DFT results

Measurements on unstrained MgSiO3 (enstatite, Pbca) find a band gap of 8.8 eV (300 K, normal-incidence specular reflectance). HSE06 gives MgSiO3 in Pbca (+1.5% shear strain between [010] and [001]) a calculated minimum direct energy gap of 6.680 eV.

rVV10 gives C9H5N in P-1 (-0.75% biaxial strain in the (001) plane) a calculated minimum direct energy gap of 2.836 eV.

HSE03 gives ordered Mg0.8Zn0.2S in R3m a calculated minimum direct energy gap of 3.648 eV.

HSE06@PBE gives ordered K3Zn0.5Cd0.5H5 in I-42m (-1% biaxial strain in the (001) plane) a calculated minimum direct energy gap of 4.720 eV.

HSE06 gives ordered In0.4Al0.6As0.2Sb0.8 in Cm (on the lattice of Ga2Al3AsSb4) a calculated minimum direct energy gap of 1.580 eV.

B1WC gives C26H16O2 in P2_1/c (+1% biaxial strain in the (010) plane) a calculated minimum direct energy gap of 2.689 eV.

HSE06 gives O6SnY2Zn in C2/m (on the lattice of Y2ZnPtO6) a calculated minimum direct energy gap of 4.715 eV and a hole effective mass (harmonic mean over directions) of 0.869 m₀.

r2SCAN predicts that Al6AsP5 in Cm has a calculated minimum direct energy gap of 2.072 eV.